{"formula": "Cd2Ge3O8", "sg": "P4332", "xc": "G0W0@r2SCAN, with spin-orbit coupling where it matters, at 300 K", "hole DOS effective mass (G0W0) [m0]": 12.85}
{"formula": "MgV8O20", "sg": "P-1", "case": "(001) surface", "xc": "r2SCAN+rVV10", "ionization potential [eV]": 5.50}
{"formula": "BeGeAsP", "sg": "Cc, No. 9", "xc": "HSE", "calculated band gap Eg [eV]": 1.37}
{"formula": "SrZn2O3", "sg": "Cmc2_1, No. 36", "xc": "HSE", "remark": "without LO-TO splitting", "top zone-centre optical mode [cm-1]": 569}
{"formula": "AgCuHgSnS4", "sg": "I-4, No. 82", "xc": "HSE", "calculated smallest valence-to-conduction band separation at the same k-point [eV]": 0.83, "density ρ [g/cm³]": 5.55, "signed distance to the hull of all other phases (positive above) [meV atom⁻¹]": 4}
{"formula": "ZrGe", "sg": "Pm-3m, No. 221", "xc": "r²SCAN", "mean atomic volume [Å^3/atom]": 19.1}
{"formula": "Ba3LaO4", "sg": "C2/m", "xc": "r²SCAN", "density ρ [g/cm³]": 6.31, "signed distance to the hull of all other phases (positive above) [meV atom⁻¹]": 26, "DOS at the Fermi level [per eV per atom]": 0.22}
{"formula": "ordered CuAlSe0.5S1.5", "sg": "C2, No. 5", "xc": "r2SCANh", "high-frequency relative permittivity": 5.79, "minimum optical phonon frequency at q = 0 [cm-1]": 75, "maximum zone-center phonon frequency with LO-TO splitting [cm-1]": 492}
{"formula": "Ni6GaAs", "sg": "P4/mmm, No. 123", "xc": "r²SCAN", "mean atomic volume [Å^3/atom]": 11.1}
{"formula": "LiSr2Ge3", "sg": "Fmmm, No. 69", "xc": "r2SCAN+rVV10", "shear modulus G [GPa]": 36, "E [GPa]": 86}
{"formula": "fingerite (Cu11V6O26)", "xc": "derived from displacements and Berry phases for the dielectric response (r2SCAN+U)", "lowest IR-active phonon frequency [cm-1]": 54}
{"formula": "AgSb3", "sg": "R-3m, No. 166", "xc": "r2SCAN+rVV10", "shear modulus G [GPa]": 26, "E [GPa]": 70}
{"formula": "Sc3Ge", "sg": "P4_2/n, No. 86", "xc": "r²SCAN", "density ρ [g/cm³]": 3.93, "signed distance to the hull of all other phases (positive above) [meV atom⁻¹]": 41, "cohesive energy (E_coh) [eV atom⁻¹]": 4.56, "DOS at the Fermi level [per eV per atom]": 0.93}
{"formula": "BaPdGe2", "sg": "Cmcm", "case": "(131) surface", "xc": "r²SCAN", "E_surf [J m-2]": 0.62}
{"formula": "B1 YP", "xc": "r2SCAN+rVV10", "shear modulus G [GPa]": 65, "E [GPa]": 159}
{"formula": "2H-CuScO2", "sg": "P6_3/mmc, No. 194", "case": "(10-10) facet", "xc": "r²SCAN", "E_surf [J m-2]": 0.91}
{"formula": "Zn2SnO4", "sg": "R-3, No. 148", "xc": "r²SCAN", "E [GPa]": 93}
{"formula": "CuZn2GaTe4", "sg": "I-42m, No. 121", "xc": "HSE06+D3", "E_f [eV atom⁻¹]": -0.43}
{"formula": "BaY2O4", "sg": "Pnma, No. 62", "case": "element: Ba", "xc": "r2SCAN, harmonic", "lowest Γ-point optical phonon frequency (r2SCAN, negative if imaginary) [cm-1]": 56, "highest optical phonon frequency at the Gamma point calculated with r2SCAN without LO/TO splitting [cm-1]": 573, "r2SCAN frequency of the softest cell-doubling mode (imaginary shown as negative) [cm-1]": 41, "softest unstable phonon frequency calculated with the r2SCAN functional (negative, or 0 if there is none) [cm-1]": 0, "highest phonon frequency calculated with r2SCAN [cm-1]": 583, "⟨ωph⟩ (r2SCAN) [cm-1]": 275}
{"formula": "Ca5Au2", "sg": "C2/c, No. 15", "xc": "r2SCAN+rVV10", "shear modulus G [GPa]": 13, "E [GPa]": 34}
{"formula": "La2RuAu", "sg": "Amm2", "xc": "r²SCAN", "density ρ [g/cm³]": 9.30, "signed distance to the hull of all other phases (positive above) [meV atom⁻¹]": 3, "cohesive energy (E_coh) [eV atom⁻¹]": 4.97, "DOS at the Fermi level [per eV per atom]": 0.49}
{"formula": "Gd3CuO6", "sg": "Amm2, No. 38", "xc": "r2SCAN+U", "density ρ [g/cm³]": 7.27, "signed distance to the hull of all other phases (positive above) [meV atom⁻¹]": 64}
{"formula": "ordered SrSe0.75S0.25", "sg": "R-3m, No. 166", "xc": "Boltzmann equation in r2SCAN+rVV10", "off-diagonal share of the lattice thermal conductivity at 300 K from r2SCAN Boltzmann transport [%]": 1.91, "κph anisotropy ratio (max/min, 300 K, r2SCAN-BTE)": 1.09, "smallest principal value of the lattice thermal conductivity tensor at 300 K from the Boltzmann transport equation with r²SCAN [W/(m K)]": 8.32, "average frequency-normalised phonon linewidth at 300 K (Boltzmann transport, r2SCAN) [%]": 0.82, "directionally averaged lattice thermal conductivity κL at 300 K from the r2SCAN phonon BTE [W/(m K)]": 8.82}
{"formula": "NiIrSi", "sg": "Pnma, No. 62", "xc": "LDA", "net spin moment [Bohr magnetons per atom]": 0.00}